DFT results

## atomic bromine adsorbed as a layer on Si-terminated TaSi2(10-12), 1.53 nm² of surface per periodic cell
optB88-vdW//rev-vdW-DF2 results
remark: not checked against measurements; the surface itself rearranges; may be far too high, as forms that rebuild the surface were set aside
mean formation energy per adsorbate at 9.8 per nm², against Br2(g): -1.44 eV
mean formation energy per adsorbate at 10.5 per nm², against Br2(g): -1.37 eV